First-principles data

Q: What does DFT (r2SCAN) give for CsRbIr2Ta2O12 (space group Imm2)?
A: The formation enthalpy is -1.91 eV atom⁻¹.

Q: What does DFT (PBEsol) give for the (20-21) surface of Fe3CoSi4 (space group P3)?
A: The specific surface energy is 2.70 J/m2.

Q: What does DFT (r2SCAN) give for LiTiO2 (space group Pmc2_1)?
A: The density is 3.97 g/cc, the E_compound − E_competing phases is 32 meV per atom, the cohesive energy per atom is 5.83 eV atom⁻¹ and the total DOS at the Fermi energy is 0.09 per eV per atom.
In experiments on LiTiO2 (Fm-3m), the density is 3.8 g/cm³ (powder, cubic, disordered Li and Ti).

Task: estimate the perturbation theory (r²SCAN) result for InO (space group I4/mmm).
Answer: ε_∞ used in AMSET 5.3